Formula & System & Functional & Remark & Result \\
\hline
(101) α-cristobalite SiO2 bearing 4.9 NH2 groups per nm² & etch step (*O)2SiF2 + HF(g) + HF(g) → (*O)SiF3 + *OH + HF(g) (HF breaking the Si-O back bond, with a second HF as the proton's relay; once the site has reacted with 1 HF), in-plane cell area of 1.63 nm² & r²SCAN+rVV10 & the surface is metastable, as it has a lower form & highest occupied level of the slab (before the step, relative to vacuum) -6.10 eV; lowest unoccupied level of the slab (before the step, relative to vacuum) -0.73 eV; highest occupied level of the slab (after the step, with any gaseous product gone, relative to vacuum) -5.97 eV; lowest unoccupied level of the slab (after the step, with any gaseous product gone, relative to vacuum) -0.77 eV \\
H-terminated Ge(111) (one H per surface Ge atom) & etch step (*Ge)2GeF2 + F2(g) → (*Ge)GeF3 + *GeF (F2 breaking the Ge-Ge back bond; once the site has reacted with 1 HF), in-plane cell area of 1.25 nm² & r²SCAN+rVV10 & its k-points omit Γ, so the gap may be too wide & highest occupied level of the slab (before the step, relative to vacuum) -5.20 eV; lowest unoccupied level of the slab (before the step, relative to vacuum) -3.65 eV \\
H-terminated Si(110) (one H per surface Si atom) & etch step (*Si)(*SiH)2SiI + HI(g) → (*SiH)2SiI2 + *SiH (HI breaking the Si-Si back bond), in-plane cell area of 1.25 nm² & r²SCAN+rVV10 & its k-points omit Γ, so the gap may be too wide & highest occupied level of the slab (before the step, relative to vacuum) -5.46 eV; lowest unoccupied level of the slab (before the step, relative to vacuum) -3.39 eV \\
hydroxylated α-Al2O3(0001) (15.3 bridging OH nm⁻²) & reaction O-H* + YCp3 → O-Y(C5H5)2* + CpH (first ligand exchange), simulation cell of area 1.37 nm² & r²SCAN+rVV10 & - & highest occupied level of the slab (before the step, relative to vacuum) -5.57 eV; lowest unoccupied level of the slab (before the step, relative to vacuum) -0.60 eV; highest occupied level of the slab (after the step, with any gaseous product gone, relative to vacuum) -5.08 eV; lowest unoccupied level of the slab (after the step, with any gaseous product gone, relative to vacuum) -1.83 eV \\